DFT results

| Formula | Case | Theory | Remark | Shortest edge of the pseudocubic cell [Å] | Middle edge of the pseudocubic cell [Å] | Longest edge of the pseudocubic cell [Å] |
|---|---|---|---|---|---|---|
| t-phase HfO$_2$ (space group P42/nmc) with 6.25 cation% Si | clamped to the polar phase's (111) plane at +3% biaxial strain, in its own lowest orientation, one quasi-random Hf30Si2O64 cell | DFT-PBEsol | not checked against measurements; the tetragonal cell is distorted, and is tetragonal only on average | 5.041 | 5.138 | 5.205 |